Calculated properties

We ran r2SCAN+D3 on amorphous As27Ge18Ga14Te33.6Se7.4 (remark: a learned potential made the glass) and found that its formation energy is -0.0606 eV/atom.

We ran DFT (r2SCAN) on non-crystalline Ge<sub>0.2</sub>As<sub>0.49</sub>S<sub>0.31</sub> (remark: a learned potential made the glass) and found that its static dielectric constant is 12.2.

We ran DFT (r2SCAN) on amorphous Fe79B12Si9 (remark: a learned potential made the glass) and found that its density is 7.154 g/cm³, its mean coordination is 12.3, its mean bond length is 2.512 Å and its formation energy is -0.00109 eV/atom.

We ran r2SCAN+rVV10 on non-crystalline La<sub>0.69</sub>Hf<sub>0.31</sub>O<sub>1.655</sub> (remark: a learned potential made the glass) and found that its density is 7.160 g/cm³, its Young's modulus is 96.0 GPa, its mean coordination of the cations is 6.50, its mean bond length is 2.368 Å and its formation energy is -3.74 eV/atom.

We ran DFT (r2SCAN) on non-crystalline Y<sub>0.68</sub>Zr<sub>0.18</sub>Ta<sub>0.14</sub>O<sub>1.73</sub> (remark: a learned potential made the glass) and found that its static dielectric constant is 18.5.

We ran r2SCAN with HSE06's shift on non-crystalline Si<sub>0.88</sub>Ba<sub>0.12</sub>O<sub>1.88</sub> (remark: a learned potential made the glass) and found that its theoretical Tauc gap is 6.86 eV and its refractive index at 633 nm is 1.500.

When non-crystalline Ge<sub>0.24</sub>As<sub>0.3</sub>Te<sub>0.26</sub>Se<sub>0.2</sub> is calculated with r2SCAN with HSE06's shift (remark: a learned potential made the glass), the refractive index at 1550 nm is 3.655.

When amorphous Zr67Al33 oxynitride with 49% N is calculated with DFT (r2SCAN) (remark: a learned potential made the glass), the static dielectric constant is 23.0.

We ran r2SCAN with HSE06's shift on non-crystalline Si<sub>0.62</sub>Ca<sub>0.29</sub>P<sub>0.09</sub>O<sub>1.755</sub> (remark: a learned potential made the glass) and found that its theoretical Tauc gap is 6.81 eV and its refractive index at 633 nm is 1.569.

When non-crystalline Sn<sub>0.68</sub>Ga<sub>0.32</sub>O<sub>1.84</sub> is calculated with r2SCAN+rVV10 (remark: a learned potential made the glass), the density is 6.179 g/cm³, the Young's modulus is 124 GPa, the mean coordination of the cations is 5.54, the mean bond length is 2.020 Å and the formation energy is -1.80 eV/atom.

We ran r2SCAN+rVV10 on amorphous Si86Zr14 oxynitride with 27% N (remark: a learned potential made the glass) and found that its density is 2.978 g/cm³, its Young's modulus is 114 GPa, its mean coordination of the cations is 4.21, its mean bond length is 1.742 Å and its formation energy is -2.44 eV/atom.

When non-crystalline Ge<sub>0.28</sub>As<sub>0.06</sub>Se<sub>0.66</sub> is calculated with hybrid DFT (HSE06) (remark: a learned potential made the glass), the theoretical gap without tail states is 2.21 eV.

When non-crystalline Si<sub>0.4</sub>B<sub>0.39</sub>Zn<sub>0.21</sub>O<sub>1.595</sub> is calculated with r2SCAN with HSE06's shift (remark: a learned potential made the glass), the theoretical Tauc gap is 5.30 eV and the refractive index at 633 nm is 1.547.

When non-crystalline Si<sub>0.71</sub>Al<sub>0.29</sub>O<sub>1.855</sub> is calculated with hybrid DFT (HSE06) (remark: a learned potential made the glass), the theoretical gap with tail states is 5.94 eV.

We ran r2SCAN+rVV10 on amorphous Ta56Ti37Sc7 oxide (remark: a learned potential made the glass) and found that its density is 6.252 g/cm³, its Young's modulus is 95.9 GPa, its mean coordination of the cations is 5.59, its mean bond length is 1.952 Å and its formation energy is -3.16 eV/atom.

When non-crystalline Si<sub>0.58</sub>Mg<sub>0.33</sub>Y<sub>0.09</sub>O<sub>1.625</sub> is calculated with r2SCAN with HSE06's shift (remark: a learned potential made the glass), the theoretical Tauc gap is 6.41 eV and the refractive index at 633 nm is 1.601.

When non-crystalline Ga<sub>0.14</sub>Ge<sub>0.115</sub>As<sub>0.24</sub>Se<sub>0.505</sub> is calculated with r2SCAN+D3 (remark: a learned potential made the glass), the theoretical gap without tail states is 1.63 eV.

We ran r2SCAN+rVV10 on non-crystalline Ge<sub>0.17</sub>Te<sub>0.28</sub>S<sub>0.55</sub> (remark: a learned potential made the glass) and found that its Young's modulus is 16.7 GPa, its mean coordination is 2.38 and its formation energy is -0.0807 eV/atom.

We ran r2SCAN+rVV10 on non-crystalline Nb<sub>0.55</sub>Ba<sub>0.45</sub>O<sub>1.825</sub> (remark: a learned potential made the glass) and found that its density is 5.050 g/cm³, its Young's modulus is 51.5 GPa, its mean coordination of the cations is 6.55, its mean bond length is 2.416 Å and its formation energy is -3.12 eV/atom.

When non-crystalline In<sub>0.59</sub>Sn<sub>0.21</sub>Zn<sub>0.2</sub>O<sub>1.5</sub> is calculated with DFT (r2SCAN) (remark: a learned potential made the glass), the static dielectric constant is 15.1.

We ran DFT (r2SCAN) on amorphous As28Ge21Te29Se22 (remark: a learned potential made the glass) and found that its static dielectric constant is 15.9.

We ran DFT (r2SCAN) on non-crystalline silicon magnesium oxynitride (Mg/(Si+Mg) = 0.4, N/(N+O) = 0.46) (remark: a learned potential made the glass) and found that its static dielectric constant is 8.53.

We ran r2SCAN with HSE06's shift on non-crystalline Hf<sub>0.47</sub>Al<sub>0.4</sub>La<sub>0.13</sub>O<sub>1.735</sub> (remark: a learned potential made the glass) and found that its theoretical Tauc gap is 5.68 eV and its refractive index at 633 nm is 1.939.

We ran r2SCAN+rVV10 on non-crystalline Ba<sub>0.38</sub>W<sub>0.05</sub>Te<sub>0.57</sub>O<sub>1.67</sub> (remark: a learned potential made the glass) and found that its density is 5.282 g/cm³, its Young's modulus is 30.9 GPa, its mean coordination of the cations is 5.23, its mean bond length is 2.401 Å and its formation energy is -1.93 eV/atom.